Computed values

LiNbO3-type MgSnO₃(112̄0), slab thickness = 7.9 Å | DFT-LDA (remark: doubtful: it includes the strain energy of another functional's geometry) | γ_surf: 1.9 J/m2
H4MnO2Cl2 [C2/m], neutral H vacancy, 36-atom cell | GGA-PBEsol (remark: not the ground state; doubtful: two programs disagree under PBEsol) | max. atomic spin moment ms: 4.459 μ_B
WCr [Imma] | DFT-LDA (remark: doubtful: it includes the strain energy of another functional's geometry) | formation energy from the elements: 0.1 eV/atom
SrZnAsF [P4/nmm] | GGA-PBEsol | average volume per atom: 19 Å^3/atom
CdAl₄As₄S [Cm] | r²SCAN0 | median photon energy of the optical transitions: 6.279 eV
Co₃Ga₃Ge [R3̄m], neutral Co-on-Ga antisite defect (Co_{Ga}), 28-atom supercell | r²SCAN+rVV10 | electronic DOS in a window of about ±0.4 eV centered on the Fermi energy: 0.438 states/eV per atom | spin polarization ratio near the Fermi energy: 1.66 % | cell spin magnetic moment: 9.005 μ_B | max. atomic spin moment ms: 2.006 μ_B
SrMg₂Bi₂ [P1̄], Na substitutional on Sr (Na_{Sr}), 1 out of 5 | r²SCAN+SOC (remark: doubtful: it includes the strain energy of another functional's geometry) | substitution energy E_sub: 1.4 eV
ZrTaRu, thin (110)-oriented layer, t ≈ 11 Å, outermost Ru atoms replaced with Rh | GGA-PBEsol | theoretical band gap Eg: 0.0 eV
NbPtSi(001) [Pnma], slab thickness = 7.4 Å | HSE (remark: doubtful: it includes the strain energy of another functional's geometry) | γ_surf: 2.4 J/m2
LaSc₂AlO₆ [R3] | GGA-PBEsol (remark: doubtful) | me*: 3.71 m0
ordered InP₀.₅Sb₀.₅ [P3m1], neutral In-on-P antisite defect (In_{P}) (site 2 of 3), 36-atom supercell | AM05 (remark: doubtful: the moment doesn't fit the electron count, so bands are partly filled on this k-mesh) | cell spin magnetic moment: 1.101 μ_B | max. atomic spin moment ms: 0.243 μ_B
Mn₂Fe₃Pd₃Ni₂(110) [P4mm], slab thickness = 5.7 Å | HSE (remark: not the ground state; doubtful: it includes the strain energy of another functional's geometry) | γ_surf: 1.5 J/m2
Ba₄PBiO [I4mm], neutral vacancy on the P sublattice (V_{P}), 35-atom supercell | r²SCAN+rVV10 (remark: doubtful) | cell spin magnetic moment: 0.250 μ_B | max. atomic spin moment ms: 0.030 μ_B
ScPS₄ [P1̄] | r²SCAN+D3(BJ) | theoretical band gap Eg: 2.0 eV
SrAu₄CuGa₂ [R3̄m], Cd substitutional on Cu (Cd_{Cu}), 1 out of 4 | HSE | substitution energy E_sub: 0.1 eV
ordered Ba₀.₅Sr₀.₅Se₀.₂₅Te₀.₇₅ [Cmmm] | r²SCAN | formation energy from the elements: -2.1 eV/atom